Computed values

r2SCAN ΔSCF on r2SCAN+rVV10 geometries run on adsorbate-free Ru (0001) facet, surface Ru atom (bonded to 9 Ru, and to C of the adsorbate; level with the adsorbate-free surface's top heavy atom; one of 4 alike) beside intact adsorbed PhSH, 0.99 nm⁻² coverage (remark: its lab check passed, but had no case like this; at best metastable, as a reacted form is lower) finished: binding energy E_b of the ruthenium 3d5/2 level with respect to the Fermi energy after calibration to one experimental line = 279.72 eV, E_B(Ru 3d5/2) − E_B(substrate Ru 3d5/2) = -0.28 eV, initial-state term of ΔE_B(Ru 3d5/2) relative to the substrate line = -0.26 eV, final-state contribution to the Ru 3d5/2 core-level shift relative to the substrate peak = -0.02 eV